| Compound | Space group | System | Method | Remark | Result |
|---|---|---|---|---|---|
| bare Al(111) | - | Si atom (in Cl5Si2; bonded to 3 Cl and Si) of reacted Si2Cl6 (split into Cl5Si2 (on Al) and Cl (on Al)), coverage 0.91 per nm² | r2SCAN+rVV10 | other products may be lower | shortest bond length Si-Cl 2.03 Å; longest bond length Si-Cl 2.06 Å; bond length Si-Si 2.38 Å; height above the adsorbate-free surface's top heavy atom 4.3 Å |
| gaseous V(C16H22Si2) (C16H22Si2 has SMILES C[Si](C)(c1ccccc1)[Si](C)(C)c1ccccc1) | - | from the crystal with space group Pnma, 4 formula units per primitive cell | r2SCAN on an unrelaxed geometry taken from a crystal | - | energy of the S = 3/2 state relative to the S = 1/2 state 186 kJ/mol |
| amorphous In-Ga oxide (In:Ga = 2:1) | - | In atom (bonded to 7 O; 2.73 Å from the defect) at interstitial H (charge +1; as a hydroxyl; nearest metals In at 2.5 Å, In at 2.6 Å, In at 2.7 Å, In at 2.7 Å and Ga at 3.2 Å) | DFT-r2SCAN | such values missed their lab check, which had only other elements; a learned potential made the glass | quadrupole coupling C_Q of ¹¹⁵In -124 MHz; field-gradient asymmetry η 0.74 |
| zinc-blende InP | F-43m | vacancy of In next to interstitial H, charge -1, spin 1/2, about Cs symmetry, nucleus: P with 4 In at 2.56 to 2.57 Å, 4.06 Å from the atom with the most spin, mean of 2 alike | PBEsol on HSE06 geometries | - | net spin on the atom (in its Voronoi cell) 0.048 electrons |
| 2H-MoS2 (space group P63/mmc) with Nb replacing 3.12% of the Mo atoms (5.8×10²⁰ cm⁻³) | - | bulk layered compound, periodic impurities in the neutral charge state, lattice vectors from r2SCAN+rVV10 before doping, SOC off | LAK on r2SCAN+rVV10 geometries | not checked against measurements | energy of the conduction valley at K relative to the band edge (undoped host) 0.038 eV; change on doping in the energy of the conduction valley at K relative to the band edge 0.009 eV |
| zinc-blende ZnS | F-43m | phosphorus substitutional on sulfur, charge +3, C1 symmetry, local vibrational mode: the 4th highest of 4 found about its light atoms, mostly of atoms other than the defect's P, in a phonon gap | DFT-r2SCAN | its lab check passed, but had no case like this; the defect has a further local mode, which wasn't calculated; the cell may be too small | harmonic wavenumber 241 cm-1 |
| amorphous Ga2O3 | - | O atom (neighbours Ga at 1.87 Å (which has 4 O), Ga at 1.94 Å (6 O), Ga at 1.94 Å (3 O); 2.71 Å from the defect) at interstitial H (charge -1; as H on metal; nearest metals Ga at 1.5 Å, Ga at 2.6 Å, Ga at 3.4 Å, Ga at 3.4 Å and Ga at 3.5 Å) | HSE06 on r2SCAN geometries | such values missed their lab check; a learned potential made the glass; usually not the lowest form at this charge | quadrupole coupling C_Q of ¹⁷O 6.61 MHz; field-gradient asymmetry η 0.36 |
| unpassivated (110) face of rutile-structured TiO2 | - | ordered monolayer of the carboxylic acid C9H18O2 (R-COOH → RCOO* + H*, R = octyl, H* on a surface anion), surface density 2.61 molecules per nm², 1 in each cell | BEEF-vdW on rev-vdW-DF2 geometries | not checked against measurements; sensitive to the slab's thickness | reaction energy per molecule (from the uncoated surface and the gas, negative if favourable) -1.74 eV |
| amorphous oxide of Ga and Zn in the atomic ratio 5:1 | - | O atom (of a hydroxyl; neighbours Ga at 1.91 Å (which has 5 O), Ga at 1.95 Å (3 O); H at 1.007 Å; 1.01 Å from the defect) at interstitial H (charge -1; as a hydroxyl; nearest metals Ga at 2.4 Å, Ga at 2.5 Å, Ga at 2.6 Å, Ga at 2.6 Å and Ga at 2.9 Å) | HSE06 on r2SCAN geometries | such values missed their lab check; a learned potential made the glass; metals trap two of the electrons; includes a lasting rearrangement of the glass | quadrupole coupling C_Q of ¹⁷O 6.95 MHz; field-gradient asymmetry η 0.25 |
| rutile GeO2 (P42/mnm) with Hf on 4.17% of the Ge sites (1.5×10²¹ cm⁻³) | - | periodic array of neutral dopants, at the undoped r2SCAN lattice, no spin-orbit coupling | DFT-r2SCAN | not checked against measurements | band velocity relative to the undoped band's (corrected for the array's band folding, conduction band, at the level that one electron per dopant would reach) 0.95; spectral weight kept by the unfolded band (conduction band, at the level that one electron per dopant would reach) 95 %; share of the band on Hf (conduction band, at the level that one electron per dopant would reach) 0.7 %; share of the band on the replaced atom before doping (conduction band, at the level that one electron per dopant would reach) 2.3 % |
| amorphous oxide with a metal composition of In:Ga:Zn = 1:4:1 | - | O atom (bonded to 1 In and 2 Ga; 3.03 Å from the defect) at an O vacancy (charge 0; the missing O was bonded to 1 Ga and 2 Zn; nearest metals Zn at 1.5 Å, Ga at 1.7 Å, Zn at 1.9 Å, Ga at 3.2 Å and In at 3.6 Å) | DFT-r2SCAN | not checked against measurements; a learned potential made the glass; includes a lasting rearrangement of the glass; with the core hole its sign may differ | initial-state O 1s binding-energy shift (relative to its element's mean in the defect-free film) 0.10 eV; initial-state O 1s binding-energy shift (relative to the same atom without the defect) 0.00 eV |
| Si4O5N2/Si(001) | - | O atom (bonded to 2 Si at 1.60 to 1.61 Å with an angle of 142°; 3.5 Å from the defect's centre; 4.2 Å into the amorphous Si4O5N2 from the other interface) at an N dangling bond (backed by two Si) with O in place of the N (charge 0; 3.6 Å into the amorphous Si4O5N2 from the interface) in a stack | r2SCAN ΔSCF on HSE06 geometries | atoms' shifts narrowly missed their lab check; one small model of the interface | core-level O 1s binding-energy shift (relative to the same atom without the defect) -0.12 eV |
| extra rhodium atom in sp² amorphous BN | - | q = 0, cell-to-cell mean | r2SCAN+rVV10 on r2SCAN geometries | not checked against measurements; the glass is a bond-switching model; the guest binds to a flaw of the glass in some cells; may be too low, as a lower state was found | barrier to migrate 10 Å from its lowest site 1.77 eV |
| amorphous oxide of In and Zn in the atomic ratio 1:3 | - | Zn atom (bonded to 4 O; 3.38 Å from the defect) at an O vacancy with one H 3.2 Å away (charge -1; as H on metal; the missing O was bonded to 4 Zn; the metals nearest to the vacant site are Zn at 1.5 Å, Zn at 1.6 Å, Zn at 2.0 Å, Zn at 2.7 Å and Zn at 3.2 Å) | LAK on r2SCAN geometries | such values missed their lab check; a learned potential made the glass; it may ionize in a larger cell; metals trap two of the electrons, and in HSE06 such forms are almost never as stable as charge +1 | quadrupole coupling C_Q of ⁶⁷Zn -12.2 MHz |
| C at the Σ3 (111)[1-10] symmetric tilt grain boundary of bcc Ta | - | solute concentration at the boundary of 1 atom/0.76 nm² | DFT-r2SCAN | only its sign was checked against measurements; the host has moments that may be an artifact | Rice-Wang change in the work of separation per solute atom (negative if embrittling) (solute at its most stable site on either fracture surface) 0.73 eV; change in the work of separation per area (solute at its most stable site on either fracture surface) 0.15 J/m² |
| rhodium | Fm-3m | (111) cleavage through a layer of substitutional Zr on Rh sites, zirconium sheet concentration 4.0/nm², equivalent to 1 in every 4 primitive planar cells, neutral supercell, split at an interlayer distance of 2.19 Å | DFT-r2SCAN | not checked against measurements; r2SCAN probably overstates the clean faces' magnetism | change in the rigid work of separation per Zr atom (from the pure crystal's) -0.01 eV; peak traction (in rigid separation) 32.6 GPa; relative change in the peak traction (from the pure crystal's) -5.6 % |
| wurtzite AlN | P63mc | Li on Al's site next to O on N's site, charge +1, spin 1, about Cs symmetry, nucleus: Al with 4 N at 1.87 to 1.89 Å, 1.89 Å from the atom with the most spin, mean of 2 alike, the higher in isotropic coupling's size of 2 such | r2SCAN on HSE06 geometries | - | quadrupole coupling eQVzz/h of ²⁷Al 3.27 MHz; net spin on the atom (in its Voronoi cell) -0.005 electrons |
| boron nitride | F-43m | hydrogen-vacancy pair (H_i–V_B), charge +1, spin 3/2, about C3v symmetry, nucleus: N with 4 B at 1.57 Å, 2.41 Å from the atom with the most spin, mean of 3 alike | DFT-HSE06 | a state with opposed spins is lower; not HSE06's ground state | net p spin on the atom (in its PAW sphere) 0.048 electrons |
| TaB2 | P6/mmm | Pt on B's site | DFT-r2SCAN | not checked against measurements; the ideal crystal is unstable in this method | solution energy (against bulk Pt and bulk B) 1.75 eV |
| gas-phase adduct of RhCl3 with HF preceding oxidative addition to form RhHCl3F | - | multiplicity: singlet | PBE0-D3(BJ)//ωB97X-D3(BJ) | not checked against measurements; a ground state's spin is unsure | enthalpy at 298 K relative to the separated reactants -40.4 kJ/mol |
| bixbyite yttrium oxide | - | silicon substitutional on yttrium, Y site surrounded by 6 O atoms averaging 2.28 Å away, m_tot(q = 0) = 1 μB, m_tot(q = -1) = 0 μB, q = -1 not in its ground-state configuration | DD-r2SCAN | one charge is never the lowest (negative U); a lower electronic state was found; such values missed their lab check | vertical photoionization energy (electron release from charge -1) 1.35 eV |
| amorphous In-Ga-Zn oxide (In:Ga:Zn = 4:2:3) | - | O atom (bonded to 1 In, 1 Ga and 1 Zn; 2.35 Å from the defect) at interstitial H (charge -1; as a hydroxyl; nearest metals Zn at 2.4 Å, In at 2.7 Å, In at 2.8 Å, In at 2.8 Å and Ga at 3.4 Å) | DFT-r2SCAN | not checked against measurements; a learned potential made the glass; it may ionize in a larger cell; metals trap two of the electrons, and in HSE06 such forms are almost never as stable as charge +1; includes a lasting rearrangement of the glass; without the cell's charged background, about 0.2 eV higher per unit of positive charge; with the core hole its sign may differ | initial-state O 1s binding-energy shift (relative to its element's mean in the defect-free film) 0.59 eV; initial-state O 1s binding-energy shift (relative to the same atom without the defect) 0.23 eV |
| 2-atom Ru cluster on the hydroxylated m-HfO2 (-111) surface, with terminal and bridging OH coverages of 2.3 and 2.3 nm⁻² | - | - | r2SCAN+rVV10 | this method missed its lab check; reactions weren't searched for, so a lower one may exist | energy of a form that breaks surface bonds, relative to the lowest intact form -0.11 eV |
| one adsorbed Os atom on the bare (100) surface of TiN | - | - | RPBE | the same calculation in r2SCAN+rVV10 missed its lab check on barriers; the program warned about an electronic state | hopping diffusion barrier in the easiest direction 0.752 eV |